Calculated properties

rhombohedral SrLa2NbO6 [R-3]; SevenNet-l3i5 (machine-learned potential); G_VRH 33.08 GPa; isotropic Young's modulus in the Voigt–Reuss–Hill (VRH) scheme 86.95 GPa; elastic stiffness coefficient c11 168.2 GPa; elastic stiffness coefficient c12 81.34 GPa; elastic stiffness coefficient c13 48.81 GPa; elastic stiffness coefficient c33 78.70 GPa
monoclinic HfZr2Pt4As4 [Pm]; SevenNet-l3i5 (machine-learned potential); G_VRH 30.18 GPa; isotropic Young's modulus in the Voigt–Reuss–Hill (VRH) scheme 83.24 GPa; Hill-averaged Poisson ratio 0.379; longitudinal wave speed c_L in a polycrystal 3.635 km s⁻¹; transverse elastic wave velocity in the polycrystal 1.604 km s⁻¹; Debye temperature (elastic) 203.7 K
cubic ZrAuCuIn [F-43m]; PET-OMat-S (machine-learned potential); G_VRH 31.29 GPa; isotropic Young's modulus in the Voigt–Reuss–Hill (VRH) scheme 86.19 GPa; elastic stiffness coefficient c11 134.6 GPa; elastic stiffness coefficient c12 108.1 GPa; elastic stiffness coefficient c44 54.88 GPa; Hill-averaged Poisson ratio 0.377
cubic TiO2 [Fm-3m]; PET-OMat-S (machine-learned potential); G_VRH 73.29 GPa; isotropic Young's modulus in the Voigt–Reuss–Hill (VRH) scheme 199.8 GPa; elastic stiffness coefficient c11 574.5 GPa; elastic stiffness coefficient c12 78.47 GPa; elastic stiffness coefficient c44 21.79 GPa; Hill-averaged Poisson ratio 0.363 [measured: TiO2 (phase not stated): shear modulus 111.5 GPa (ceramic, pore-free), Young's modulus 276 GPa; TiO2 (rutile, P42/mnm): Poisson's ratio 0.29 (isotropic polycrystalline average)]
MgSc3Pt2 [P4/mmm]; PET-OMat-S (machine-learned potential); G_VRH 38.49 GPa; isotropic Young's modulus in the Voigt–Reuss–Hill (VRH) scheme 100.2 GPa; elastic stiffness coefficient c11 144.2 GPa; elastic stiffness coefficient c12 91.03 GPa; elastic stiffness coefficient c13 61.24 GPa; elastic stiffness coefficient c33 88.29 GPa
tetragonal Cr3Ni2 [P4/mmm]; MEAM (force field); G_VRH 95.94 GPa; isotropic Young's modulus in the Voigt–Reuss–Hill (VRH) scheme 247.1 GPa; elastic stiffness coefficient c11 261.1 GPa; elastic stiffness coefficient c12 165.3 GPa; elastic stiffness coefficient c13 156.9 GPa; elastic stiffness coefficient c33 268.6 GPa
cubic BaSrHgGe [F-43m]; PET-OMAD-S (machine-learned potential); G_VRH 20.47 GPa; isotropic Young's modulus in the Voigt–Reuss–Hill (VRH) scheme 50.90 GPa; elastic stiffness coefficient c11 61.96 GPa; elastic stiffness coefficient c12 18.65 GPa; elastic stiffness coefficient c44 19.71 GPa; Hill-averaged Poisson ratio 0.244
tetragonal Ba2In7Sn [P-4m2]; PET-OMat-S (machine-learned potential); G_VRH 7.06 GPa; isotropic Young's modulus in the Voigt–Reuss–Hill (VRH) scheme 19.81 GPa; elastic stiffness coefficient c11 38.69 GPa; elastic stiffness coefficient c12 30.79 GPa; elastic stiffness coefficient c13 30.05 GPa; elastic stiffness coefficient c33 47.78 GPa
K2Li2HfSe4 [C2/m]; PET-OMAD-S+D3(BJ) (machine-learned potential); G_VRH 26.00 GPa; isotropic Young's modulus in the Voigt–Reuss–Hill (VRH) scheme 64.00 GPa; Hill-averaged Poisson ratio 0.231; longitudinal wave speed c_L in a polycrystal 3.896 km s⁻¹; transverse elastic wave velocity in the polycrystal 2.305 km s⁻¹; Debye temperature (elastic) 270.9 K
SrGeZnSb2 [Cmc21]; PET-MAD-S 1.6 (machine-learned potential); G_VRH 23.48 GPa; isotropic Young's modulus in the Voigt–Reuss–Hill (VRH) scheme 59.48 GPa; Hill-averaged Poisson ratio 0.266; longitudinal wave speed c_L in a polycrystal 3.603 km s⁻¹; transverse elastic wave velocity in the polycrystal 2.033 km s⁻¹; Debye temperature (elastic) 223.3 K
tetragonal LuScCu2O2Se2 [P4mm]; PBEsol; G_VRH 34.61 GPa; isotropic Young's modulus in the Voigt–Reuss–Hill (VRH) scheme 92.93 GPa; elastic stiffness coefficient c11 195.4 GPa; elastic stiffness coefficient c12 65.96 GPa; elastic stiffness coefficient c13 63.04 GPa
orthorhombic BaSrAu2Sn [Imm2], Imm2-type order, 47% pairs of dissimilar atoms; PET-MAD-S 1.6 (machine-learned potential); G_VRH 17.79 GPa; isotropic Young's modulus in the Voigt–Reuss–Hill (VRH) scheme 47.30 GPa; frequency of the highest optical mode at Γ in the computed cell 127.2 cm-1; energy difference ΔE with respect to the Imm2 arrangement having 100% dissimilar-atom pairs -4.941 meV/atom; Hill-averaged Poisson ratio 0.329; longitudinal wave speed c_L in a polycrystal 2.870 km s⁻¹
tetragonal Ba2CdO3 [I4/mmm], lattice parameters set to Sr2CdO3 values; r²SCAN; G_VRH 31.42 GPa; isotropic Young's modulus in the Voigt–Reuss–Hill (VRH) scheme 88.02 GPa; elastic stiffness coefficient c11 188.4 GPa; elastic stiffness coefficient c12 141.9 GPa; elastic stiffness coefficient c13 98.80 GPa
rhombohedral Cd7S2Se2Te3 [R3m]; Stillinger-Weber (force field); G_VRH 25.93 GPa; isotropic Young's modulus in the Voigt–Reuss–Hill (VRH) scheme 66.07 GPa; elastic stiffness coefficient c11 82.84 GPa; elastic stiffness coefficient c12 30.85 GPa; elastic stiffness coefficient c13 29.66 GPa; elastic stiffness coefficient c33 93.01 GPa
rhombohedral Ca4ZnPb2 [R-3m]; PBEsol; G_VRH 23.61 GPa; isotropic Young's modulus in the Voigt–Reuss–Hill (VRH) scheme 57.33 GPa; elastic stiffness coefficient c11 66.23 GPa; elastic stiffness coefficient c12 18.10 GPa; elastic stiffness coefficient c13 16.50 GPa; elastic stiffness coefficient c33 65.92 GPa
tetragonal Y3Ru2Pb [P4/mmm]; PET-OMat-S (machine-learned potential); G_VRH 31.76 GPa; isotropic Young's modulus in the Voigt–Reuss–Hill (VRH) scheme 83.75 GPa; elastic stiffness coefficient c11 151.4 GPa; elastic stiffness coefficient c12 42.81 GPa; elastic stiffness coefficient c13 55.26 GPa; elastic stiffness coefficient c33 94.29 GPa